Calculated properties

| Formula | Case | Theory | Remark | Calculated mean energy of the minority-spin Pb s level in the gap (above the valence band edge) [eV] | Calculated bottom of the minority-spin Pb s level in the gap (above the valence band edge) [eV] | Calculated top of the minority-spin Pb s level in the gap (above the valence band edge) [eV] | Filling of the minority-spin Pb s level in the gap [%] | Share on Pb of the minority-spin Pb s level in the gap [%] |
|---|---|---|---|---|---|---|---|---|
| InP (space group F-43m) doped with 6.1×10²⁰ cm⁻³ Pb occupying 3.12% of the In sublattice | periodic doping, neutral charge state, lattice vectors held at pristine r2SCAN+rVV10 values, SOC off | TASK on r2SCAN geometries | not checked against measurements | 1.59 | 1.46 | 1.65 | 0.0 | 28 |